DFT results

compound	system	method	shortest bond from adsorbate N to surface Mo [Å]	largest change in Hf-N bond length on adsorption [Å]	largest change in Hf-C bond length on adsorption [Å]	largest change in C-H bond length on adsorption [Å]
HfCp(NMe2)3 adsorbed on bare Mo(110)	molecularly adsorbed at 0.89 per nm²	r2SCAN+rVV10	2.27	0.168	0.110	0.026